Simulation summary

| crystal | space group | system | method | result | measured |
|---|---|---|---|---|---|
| YAu3S3 | Fddd | - | r²SCAN+rVV10 | calculated band-gap energy 0.79 eV | - |
| CuHg2AlS4 | I-4 | - | DFT (r2SCAN) | shear modulus of elasticity 24 GPa; modulus of elasticity 64 GPa | - |
| Rh2SbTe6 | Pbca | - | r²SCAN+rVV10 | ρ 7.83 g/cm³; energy above the convex hull of competing phases 117 meV/atom; E_coh per atom 3.52 eV/atom; DOS at the Fermi level 0.53 per eV per atom | - |
| CaSO4 | P3121 | - | DFT (r2SCAN) | ρ 3.01 g/cm³; energy above the convex hull of competing phases 41 meV/atom; E_coh per atom 5.08 eV/atom | CaSO4 (Cmcm): density 2.96 g/cm³ (anhydrous), cohesive energy 2887.8 kJ/mol (298.15 K, enthalpy of atomisation at 298 K) |
| La2Re2O7 | Fd-3m | (110)-oriented surface | DFT (r2SCAN) | E_vac − E_VBM 2.87 eV | - |
| CaNi5H7 | P63mc | - | DFT (r2SCAN) | cell volume per atom 8.0 Å³/atom | - |
| WSe5 | P-1 | - | r²SCAN+rVV10 | ρ 6.55 g/cm³; energy above the convex hull of competing phases 30 meV/atom; E_coh per atom 3.93 eV/atom | - |
| Sr3Fe2B4C4AsP | Aea2 | - | DFT (PBEsol) | cell volume per atom 13.3 Å³/atom | - |